Task: estimate the LDA on r2SCAN+rVV10 geometries result for a T-phase (P42/nmc) Hf0.5Zr0.5O2 (101) film with 3 layers of metal ions and vacuum on both sides (orientation given in the axes of a 3.6 × 3.6 × 5.2 Å cell, Hf planes alternating with Zr planes, 4 H2O per surface, in-plane cell area 45 Å²) (remark: the same calculation in r2SCAN+rVV10 missed its lab check; it may have no barrier to the lower form; only metastable).
Answer: surface energy (mean of both faces, relative to the crystal and free H2O at 0 K) -0.66 J/m2 and energy change from the bare film (per H2O taken up, negative if favorable) -1.477 eV